Calculated properties

LaPt₃B (space group Pm3̄m)
functional: PBEsol
volume: 16.7 Å³/atom

cubic perovskite CaFeO3 (space group Pm-3m)
functional: rSCAN
volume: 10.5 Å³/atom